Simulation summary

Task: estimate the transition-state theory on HSE06-D3(BJ)//r²SCAN+rVV10 result for the reaction AsH3 → AsH2* + H* (with the H going to the surface's O, opening one of the surface's Si-O bonds) on amorphous SiO₂ with 4.1×10¹⁴ OH/cm² (supercell area 1.45 nm², p_gas = 10 Pa) (remark: r2SCAN+rVV10 missed its lab check on sticking probabilities; one patch of a glass that a learned potential made; the product can fall back, so it assumes a further step that takes 1 s; the slab has a lower form).
Answer: log10 of the site-normalized net reaction rate in s⁻¹ at 150 °C, with competing channels neglected -19.5, log10 of the site-normalized net reaction rate in s⁻¹ at 250 °C, with competing channels neglected -17.6, log10 of the site-normalized net reaction rate in s⁻¹ at 350 °C, with competing channels neglected -16.5 and log10 of the site-normalized net reaction rate in s⁻¹ at 450 °C, with competing channels neglected -15.7

Q: What does r²SCAN+rVV10 give for antipolar orthorhombic (Pbca) ZrO₂ doped with 6.25 cat.% Y, charge-compensated by oxygen vacancies on 1.56% of the O sites (εxx = εyy = -2% referred to the polar phase's (001) plane, this phase's own lowest-energy orientation, one SQS realization, Zr₃₀Y₂O₆₃)?
A: The Q_Bader(Y), mean is 2.23 e, the Q_Bader(Zr), mean is 2.68 e and the Q_Bader(O), mean is -1.35 e.

Q: What does optB88-vdW//rev-vdW-DF2 give for adsorbed Ru(cyclo-C(CH₂)CHCHCHCH) on the (0001) facet of ruthenium (remark: the same calculation in rev-vdW-DF2 missed its lab check)?
A: The E_f [reference phases: Ru(s), CH₄(g), H₂(g)] is 5.94 eV.

Task: estimate the r²SCAN+rVV10 result for pseudomorphic Co on Fe(100) (1 monolayer).
Answer: WF 4.08 eV, nearest-neighbor distance from the first layer to substrate Fe 2.37 angstrom, first-layer Bader charge per atom -0.13 e, surface-layer spin moment per atom, magnitude, from Hirshfeld analysis 2.01 Bohr magnetons and top-layer d-band center, εd − EF -1.51 eV

Q: What does rev-vdW-DF2 give for CH3CHCH adsorbed on Co/Si-terminated CoSi2(110)?
A: The shortest C–Si bond length between adsorbate and surface is 1.87 angstrom, the shortest C–Co bond length between adsorbate and surface is 2.08 angstrom, the d_C–H of the adsorbed species is 1.10 angstrom and the r_max(C–C), adsorbate-internal bonds is 1.50 angstrom.

Q: What does HISS give for near-interface oxygen vacancy in a-SiO₂/a-InGaZnO₄, structural model 2 (at a depth of 1.7 Å in amorphous SiO₂ from interface 1, 2-fold coordinated by Si) (remark: one site in one model; a nearby site is lower; a lower state of another sort isn't counted; includes a wider rearrangement of the stack; not converged with the cell's size; the same calculation in HSE06 missed its lab check)?
A: The effective correlation energy U_eff at charge state +1 is -0.51 eV.

Q: What does r²SCAN+rVV10 give for wurtzite ZnO with Be on 8.33% of the cation sites ((0001) film at +2% biaxial strain, one quasi-random Zn44Be4O48 cell) (remark: not checked against measurements)?
A: The longitudinal acoustic velocity along c (open circuit) is 6.33 km/s.

Task: estimate the LC-ωPBE-D3(BJ)/SMD//B3LYP-D4 result for the Si-N bond-breaking reaction in wet etching of silicon nitride (modeled as a Si(OH)₃-N(SiH₃)₂ cluster) by aqueous OH⁻ with N(CH₃)₄⁺ (3 more waters included explicitly, 1 mol dm⁻³ etchant with its components already associated, proceeds associatively) (remark: this method missed its lab check).
Answer: Gibbs free energy of the reactant complex relative to the separated reactants at 25 °C -16.9 kJ/mol, ΔG‡(TS1) vs. separated reactants (Si–O formation, 25 °C) 41.6 kJ/mol, ΔG(INT) vs. separated reactants (adduct, 25 °C) 4.4 kJ/mol, free-energy change from the separated reactants to the second transition state (Si–N bond scission accompanied by hydrogen transfer) at 25 °C 50.8 kJ/mol and Gibbs energy ΔG of the post-reactive complex relative to the reactants at infinite separation (25 °C) -42.6 kJ/mol

Q: What does DFT-LDA give for charge-compensated Al-doped tetragonal HfO₂ (P42/nmc) with Al on 12.5% of cation sites and vacancies on 3.12% of O sites (0 GPa, Hf₂₈Al₄O₆₂ quasirandom supercell, single configuration) (remark: not checked against measurements; the tetragonal cell is distorted, and is tetragonal only on average)?
A: The calculated Eg (counting any defect levels) is 4.09 eV.

Q: What does rev-vdW-DF2 give for the reaction Ti(N(CH3)2)2* → Ti(N(CH3)2)* + N(CH3)2* on Si/Ti-terminated Ti5Si3(0001) (remark: the program warned about an electronic state)?
A: The stretched Ti-N bond length in the TS geometry (bond breaking) is 3.41 angstrom, the modulus of the imaginary harmonic frequency of the transition structure on a rigid slab is 29 cm-1 and the change in forward activation energy on including zero-point energy is 0.03 eV.

Q: What does PBE0-D3(BJ)//ωB97X-D3(BJ) give for gaseous TiCl2Br⁻ (triplet, anion of: bromodichlorotitanium) (remark: the singlet is spin-contaminated, so the true gap is probably about twice this)?
A: The singlet–triplet electronic energy gap (ES − ET) is 0.30 eV.

Q: What does transition-state theory on r²SCAN+rVV10 give for the reaction O-H* + HfCp2Cl2 → O-Hf(C5H5)2Cl* + HCl (HfCp2Cl2 = dichlorobis(cyclopentadienyl)hafnium) at a full inhibitor layer of aniline (bound by aniline + OH* → C6H6N* + H2O; 4.2 per nm²), less one molecule per cell, on amorphous HfO₂ with 6.7×10¹⁴ OH/cm² (supercell area 1.19 nm², p_gas = 10 Pa) (remark: not checked against measurements; from a constrained structure, not a true saddle; one patch of a glass that a learned potential made; with estimated vibrations)?
A: The log10 of the attempt frequency for reaction from the adsorbed state in s⁻¹ at 250 °C is 13.4 and the log10 k_fwd (k_fwd in s⁻¹, adsorbed reactant) at 250 °C is -2.8.

Q: What does r²SCAN give for an O atom (bonded to 4 In; 3.83 Å from the defect) at an O vacancy holding two H (charge +2; as one H on metal and a hydroxyl; the missing O was bonded to 4 In; nearest metals In at 2.1 Å, In at 2.5 Å, In at 2.8 Å, In at 2.9 Å and In at 3.5 Å) in glassy In₂O₃ (remark: not checked against measurements; a learned potential made the glass; without the cell's charged background, about 0.2 eV higher per unit of positive charge; with the core hole its sign may differ)?
A: The initial-state O 1s core-level binding energy shift relative to the O average in the defect-free film is 0.08 eV and the initial-state contribution to the O 1s binding energy shift, referenced to the same atom with no defect present is 0.15 eV.

Task: estimate the RPBE + transition-state theory with a kT/h prefactor result for V_O defect in the interface region of a-Al₂O₃ on a-InGa₃Zn₂O₈ (6.7 Å into the amorphous InGa3Zn2O8 from interface 2, total charge 0, reaction: the O vacancy + H2 → 2 H on its cations) (remark: one path at one site in one model; not checked against measurements).
Answer: decadic logarithm of the forward rate constant in 1/s, corrected for zero-point energy, at 125 °C -0.2, decadic logarithm of the forward rate constant in 1/s, corrected for zero-point energy, at 400 °C 5.4, common logarithm of the zero-point-corrected back-reaction rate in s⁻¹ at 125 °C 5.3 and common logarithm of the zero-point-corrected back-reaction rate in s⁻¹ at 400 °C 8.6

Q: What does transition-state theory on r²SCAN+rVV10 give for the reaction Mo(NMe2)4 → Mo(NMe2)3* + NMe2* (Mo(NMe2)4 = tetrakis(dimethylamido)molybdenum) at a full inhibitor layer of butanethiol (bound by BuSH → C4H9S* + ½ H2; 5.9 per nm²) on Mo (110), bare (supercell area 1.54 nm², p_gas = 10 Pa) (remark: not checked against measurements; a surface atom is drawn up, over an unknown barrier; from a constrained structure, not a true saddle; the final products' energy is unknown; with estimated vibrations)?
A: The log10 of the site-normalized net reaction rate in s⁻¹ at 150 °C, with competing channels neglected is -88.7, the log10 of the site-normalized net reaction rate in s⁻¹ at 250 °C, with competing channels neglected is -72.8 and the log10 of the site-normalized net reaction rate in s⁻¹ at 350 °C, with competing channels neglected is -62.0.

Q: What does r²SCAN + transition-state theory give for interstitial H in amorphous In-Ga-Zn oxide (In:Ga:Zn = 1:1:2) (162-atom sample no. 1) (remark: a learned potential made the glass; the activation energy is too high, to judge by measurements)?
A: The log10 D (cm²/s) at 100 °C, q = +1 is -17.3, the log10 D (cm²/s) at 200 °C, q = +1 is -14.1, the log10 D (cm²/s) at 300 °C, q = +1 is -12.0 and the log10 D (cm²/s) at 400 °C, q = +1 is -10.5.

Q: What does r²SCAN + Landauer transport give for Mn at the Σ11 (113)[11̄0] symmetric tilt grain boundary in fcc Ir (taking the place of iridium atoms, 2.72 solute atoms per square nanometre) (remark: this method missed its lab check on pure metals' clean boundaries; what a magnetic solute adds depends strongly on the functional; may not be converged)?
A: The specific resistance for spin-up electrons is 0.749 fΩ m² and the spin-resolved specific resistance (spin down) is 0.879 fΩ m².

Task: estimate the transition-state theory on PBE0-D3(BJ) result for the gas-phase reaction Ta(NEtMe)5 + HF → TaF(NEtMe)4 + HNEtMe (remark: not checked against measurements; the reactants first form a complex; the barrier from the reactants' complex may be much higher).
Answer: common logarithm of the pseudo-unimolecular rate constant in s⁻¹ at 200 °C with the co-reactant at 100 Pa 3.6, common logarithm of the pseudo-unimolecular rate constant in s⁻¹ at 300 °C with the co-reactant at 100 Pa 3.2 and common logarithm of the pseudo-unimolecular rate constant in s⁻¹ at 400 °C with the co-reactant at 100 Pa 3.0

Task: estimate the a mean-field microkinetic model on rev-vdW-DF2 (worse than guessing on published processes) result for thermal atomic layer deposition of TiAl on Al-terminated γ-TiAl(110) using Ti(CH₃CH(CH₃)O)4 followed by AlI₃ and then H₂ (doses: 10 Pa for 2 s then 100 Pa for 10 s then 100 Pa for 10 s, with 5 s purges) (remark: this model missed its lab check; the model has no sink for the precursor's carbon, so any that stays limits growth; saturation is unsure, as dense layers rebuild the surface; etching, with solid Al2O3 favoured; that may be false, as this functional puts deposition too far uphill).
Answer: net Al growth per cycle at 300 °C -0.78 atoms/nm² and net Ti growth per cycle at 300 °C -0.78 atoms/nm²

Task: estimate the PW6B95-D3(BJ)//ωB97X-D3(BJ) result for the reactant complex of the gas-phase ligand exchange IrF6 + Zn(C2H5)2 → Ir(C2H5)F5 + Zn(C2H5)F (quartet) (remark: not checked against measurements; strong spin-orbit coupling is left out).
Answer: enthalpy minus the summed enthalpies of the isolated reactants, all at 298 K -229.9 kJ/mol

Q: What does transition-state theory on r²SCAN+rVV10 give for a single Rh atom adsorbed on Cu(110) (remark: this method missed its lab check on barriers)?
A: The Γ_hop per path in the second easiest direction at 25 °C is 9e-23 s⁻¹, the Γ_hop per path in the second easiest direction at 100 °C is 8.1e-16 s⁻¹, the Γ_hop per path in the second easiest direction at 250 °C is 6.9e-08 s⁻¹ and the Γ_hop per path in the second easiest direction at 400 °C is 0.0017 s⁻¹.

Q: What does HSE06 ΔSCF on r²SCAN geometries give for an In atom (neighbours O at 2.11, 2.14, 2.14, 2.16 and 2.35 Å; nearest metal Ga at 2.97 Å; 2.27 Å from the defect) at an O vacancy (charge +2; the missing O was bonded to 1 In, 1 Ga and 1 Zn; nearest metals Zn at 1.7 Å, Ga at 2.0 Å, In at 2.3 Å, Ga at 2.6 Å and Ga at 2.8 Å) in amorphous In-Ga-Zn oxide (In:Ga:Zn = 1:3:2) (remark: not checked against measurements; a learned potential made the glass; without the cell's charged background, about 0.2 eV higher per unit of positive charge)?
A: The In 3d binding energy relative to the average for indium in the defect-free film is 0.88 eV.

Q: What does r²SCAN+rVV10 give for Pbcn-phase HfO₂ with Mn substituting 3.12% of the cations, compensated by O vacancies at 1.56% of O sites (0 GPa, Hf₃₁MnO₆₃ quasirandom supercell, single configuration)?
A: The Q_Bader(Mn), mean is 1.50 e, the Q_Bader(Hf), mean is 2.73 e and the Q_Bader(O), mean is -1.37 e.

Q: What does ωB97X-D3(BJ) give for gaseous Ru(CO)3(NMe3) (name: tricarbonyl(trimethylamine)ruthenium)?
A: The min. Ru-C distance (centre to ligand) is 1.861 angstrom, the maximum Ru–C distance (central atom to ligand) is 1.899 angstrom, the r(Ru-N) is 2.213 angstrom, the smallest C–Ru–C valence angle is 90 deg, the largest ∠C–Ru–C is 136 deg and the smallest angle subtended at ruthenium by its carbon and nitrogen neighbours is 94 deg.